Calculated properties

NaLi3Se2 (P-4m2) was studied in PBEsol+D3 (remark: without LO-TO splitting), where its highest phonon wavenumber at q = 0 (without LO–TO splitting) equals 436 cm-1.
Within hybrid DFT (HSE06), tetragonal Au<sub>2</sub>InZn<sub>3</sub> (P-4m2) (remark: without LO-TO splitting) is found to have a highest phonon wavenumber at q = 0 (without LO–TO splitting) of 163 cm-1.